{"formula": "PdNiF6", "sg": "R-3, no. 148", "xc": "MACE-MPA-0 (machine-learned potential)", "volume [A^3/atom]": 12.8}
{"formula": "HfTa4VC4", "sg": "R-3m, no. 166", "case": "neutral missing vanadium atom (Va_V), 40-atom supercell", "xc": "PBEsol", "density of states N(E) averaged over approximately E_F ± 0.4 eV [states/eV per atom]": 0.323}
{"formula": "C15 NbCr2", "xc": "r2SCAN", "density of states N(E) averaged over approximately E_F ± 0.4 eV [states/eV per atom]": 1.024}
{"formula": "BaAl2Te4(101) surface", "sg": "P4/nbm, no. 125", "case": "5.2 Å thick", "xc": "r2SCAN", "ionization potential [eV]": 5.30}